{"compound": "cubic indium(III) oxide", "system": "H_i-Zn_In complex, charge 0, C1 symmetry, atom: the defect's H, with 1 O as neighbours", "method": "r²SCAN", "H...O separation to the closest acceptor toward which the O-H bond is directed [Å]": 1.63, "O···O separation in the O–H···O contact with the nearest acceptor that the bond faces [Å]": 2.61, "O–H···O bond angle for the closest acceptor that O–H points towards [°]": 164}
{"compound": "sapphire (aluminum oxide)", "system": "O_i-H_i complex, charge +1, C1 symmetry, atom: the defect's H, with 1 O as neighbours", "method": "r²SCAN", "H...O separation to the closest acceptor toward which the O-H bond is directed [Å]": 1.35, "O···O separation in the O–H···O contact with the nearest acceptor that the bond faces [Å]": 2.38, "O–H···O bond angle for the closest acceptor that O–H points towards [°]": 168}
{"compound": "monoclinic ZrO2", "space_group": "P21/c", "system": "Y on Zr's site next to interstitial H, charge 0, C1 symmetry, atom: the defect's H, with 1 O, 1 Zr and 1 Y as neighbours", "method": "r²SCAN", "H...O separation to the closest acceptor toward which the O-H bond is directed [Å]": 1.94, "O···O separation in the O–H···O contact with the nearest acceptor that the bond faces [Å]": 2.6, "O–H···O bond angle for the closest acceptor that O–H points towards [°]": 122}